DFT results

Compound, Space group, Case, Theory, Remark, Result
Au3Cu(11-20) slab, "R-3m, rhombohedral", d_slab = 8.5 Å, HSE06 hybrid DFT, -, electronic density of states near the Fermi level (within about 0.2 eV) 0.245 states/eV per atom
NbRh5In4(110) slab, "P4/mmm, tetragonal", d_slab = 8.6 Å, HSE06 hybrid DFT, -, electronic density of states near the Fermi level (within about 0.2 eV) 0.440 states/eV per atom
Ti2Se(001) slab, "C2/m, monoclinic", d_slab = 9.1 Å, r2SCAN+SOC, -, electronic density of states near the Fermi level (within about 0.2 eV) 0.830 states/eV per atom
Sn2Ge3C, "Imm2, orthorhombic", -, MS0, -, electronic density of states near the Fermi level (within about 0.2 eV) 0.116 states/eV per atom
MnCo5Ga4(110) slab, "P4/mmm, tetragonal", d_slab = 8.0 Å, r2SCAN meta-GGA, doubtful, electronic density of states near the Fermi level (within about 0.2 eV) 0.491 states/eV per atom; near-EF spin polarization -5.91 %; maximum local spin moment 3.678 Bohr magnetons
ZrCuGa(11-20) slab, "P-6m2, hexagonal", d_slab = 6.2 Å, HISS, -, electronic density of states near the Fermi level (within about 0.2 eV) 0.496 states/eV per atom
Pd2AuAg2In2(100) slab, "C2/m, monoclinic", d_slab = 9.1 Å, r2SCAN+D3(BJ)-ATM, -, electronic density of states near the Fermi level (within about 0.2 eV) 0.390 states/eV per atom
Co2Cu5(11-20) slab, "R-3m, rhombohedral", d_slab = 3.7 Å, r2SCAN meta-GGA, doubtful, electronic density of states near the Fermi level (within about 0.2 eV) 0.395 states/eV per atom; near-EF spin polarization -39.04 %
MgTiZn(100) slab, "P4/nmm, tetragonal", d_slab = 7.9 Å, r2SCAN meta-GGA, -, electronic density of states near the Fermi level (within about 0.2 eV) 0.766 states/eV per atom
Ba2Sr6Ca(100) slab, "C2/m, monoclinic", d_slab = 12.5 Å, r2SCAN+SOC, doubtful, electronic density of states near the Fermi level (within about 0.2 eV) 1.481 states/eV per atom
MoNi2Si3, "R3m, rhombohedral", -, mTASK, -, electronic density of states near the Fermi level (within about 0.2 eV) 0.420 states/eV per atom
La2AgCu, -, "(110) film, about 8 Å thick, with Au for the outermost Ag", optB88-vdW, doubtful, electronic density of states near the Fermi level (within about 0.2 eV) 1.123 states/eV per atom
MgPdGa, -, "(10-10) film, approximately 8 Å thick, indexed in the unit cell of the ordered structure", HSE06 hybrid DFT, -, electronic density of states near the Fermi level (within about 0.2 eV) 0.300 states/eV per atom
Lu5Ir2(001) slab, "C2/c, monoclinic", d_slab = 10.4 Å, r2SCAN+SOC, -, electronic density of states near the Fermi level (within about 0.2 eV) 0.846 states/eV per atom
Sr3Al2SnGe(100) slab, "Imm2, orthorhombic", d_slab = 8.7 Å, HSE06 hybrid DFT, doubtful, electronic density of states near the Fermi level (within about 0.2 eV) 0.221 states/eV per atom
NiCu2Al(11-20) slab, "R3m, rhombohedral", d_slab = 6.5 Å, r2SCAN meta-GGA, -, electronic density of states near the Fermi level (within about 0.2 eV) 0.557 states/eV per atom